Task: estimate the r2SCAN+rVV10 result for the (100) surface of BaAg4Te3 in P4/mmm (ending in half a plane of Ag2Te2 over BaAg2Te).
Answer: outer atoms move out from slab middle (Ag) -0.51 Å and outer atoms move out from slab middle (Te) -0.01 Å

Q: What does r²SCAN give for a (110) slab of Gd3ZnO in Pm-3m (a half layer of Gd termination above GdZnO)?
A: The outer atoms move out from slab middle (Gd) is -0.42 Å.

Task: estimate the r²SCAN result for a (001) slab of calcium scandate in Pnma (O termination above O and Ca).
Answer: outer atoms move out from slab middle (O) -0.14 Å

Task: estimate the r²SCAN result for a (0001) slab of Ca2MnPt3 in R-3m (a half layer of Mn termination above Ca).
Answer: outer atoms move out from slab middle (Mn) -0.15 Å

Task: estimate the r²SCAN result for the (10-1) surface of Eu3NbO6 in P21/c (ending in O over O and O).
Answer: outer atoms move out from slab middle (O) -0.32 Å

Q: What does r²SCAN give for a (110) slab of magnesium chromate in C2/m (O termination above O and Mg)?
A: The outer atoms move out from slab middle (O) is -0.10 Å.

Task: estimate the r²SCAN result for a (10-10) slab of Ti6Al2N in P-3m1 (TiAl termination above 2 Ti).
Answer: outer atoms move out from slab middle (Al) -0.01 Å and outer atoms move out from slab middle (Ti) 0.01 Å

Task: estimate the r²SCAN result for a (001) slab of PdAuF4 in C2/c (a half layer of Au termination above F).
Answer: outer atoms move out from slab middle (Au) -0.60 Å

Q: What does r²SCAN give for a (001) slab of HfV2 in I4_122 (a half layer of V termination above Hf)?
A: The outer atoms move out from slab middle (V) is -0.15 Å.

Task: estimate the r²SCAN result for the (100) surface of Ba2CaMgAl2F14 in C2/c (ending in F over Ba).
Answer: outer atoms move out from slab middle (F) -0.02 Å

Q: What does r²SCAN give for the (111) surface of Ca13Rh2 in P-1 (ending in Ca over Ca, Ca, Ca, Ca, Ca and Rh)?
A: The outer atoms move out from slab middle (Ca) is -0.13 Å.

Task: estimate the r2SCAN+U result for a (10-1) slab of CrSiF6 in P-1 (F termination above F and F).
Answer: outer atoms move out from slab middle (F) 0.07 Å

Q: What does r2SCAN+rVV10 give for a (10-12) slab of BaCa2Te3 in P-3m1 (Te termination above BaCa2Te)?
A: The outer atoms move out from slab middle (Te) is 0.06 Å.

Q: What does r²SCAN give for the (130) surface of BaYCuS3 in Cmcm (ending in Cu over Ba)?
A: The outer atoms move out from slab middle (Cu) is -0.50 Å.

Q: What does r²SCAN give for a (110) slab of L12 Cu3Ag in Pm-3m (a half layer of Cu termination above CuAg)?
A: The outer atoms move out from slab middle (Cu) is -0.28 Å.

Q: What does r²SCAN give for the (110) surface of Ag4P2S7 in C2/c (ending in S over Ag and 2 S)?
A: The outer atoms move out from slab middle (S) is 0.07 Å.

Q: What does r²SCAN give for the (001) surface of FePt2Cu in P4/mmm (ending in half a plane of FeCu over 2 Pt)?
A: The outer atoms move out from slab middle (Fe) is -0.30 Å and the outer atoms move out from slab middle (Cu) is -0.24 Å.

Q: What does r²SCAN give for a (100) slab of calcium pyrovanadate in P-1 (O termination above O and O)?
A: The outer atoms move out from slab middle (O) is -0.04 Å.

Q: What does r²SCAN give for a (001) slab of FeGaAl in Pmmm (a half layer of Al termination above FeGa)?
A: The outer atoms move out from slab middle (Al) is 0.13 Å.

Q: What does r2SCAN+rVV10 give for the (110) surface of antifluorite Rb2O in Fm-3m (ending in half a plane of Rb2O over Rb2O)?
A: The outer atoms move out from slab middle (Rb) is -0.04 Å and the outer atoms move out from slab middle (O) is -0.39 Å.

Q: What does r²SCAN give for a (0001) slab of TlBe2(BO3)F2 in R32 (a half layer of Tl termination above F)?
A: The outer atoms move out from slab middle (Tl) is -0.23 Å.

Q: What does r²SCAN give for a (0001) slab of Mg3Ta6O11 in P-3m1 (a half layer of Mg termination above Mg and 3 O)?
A: The outer atoms move out from slab middle (Mg) is -0.02 Å.

Q: What does r²SCAN give for a (010) slab of cuprous oxide in Cmcm (Cu termination above O)?
A: The outer atoms move out from slab middle (Cu) is -0.25 Å.

Q: What does r²SCAN give for the (010) surface of BaSi2O4(OH)2·2H2O in P21/c (ending in H (out of OH) over O, H, O (out of OH) and H)?
A: The outer atoms move out from slab middle (H) is 0.05 Å.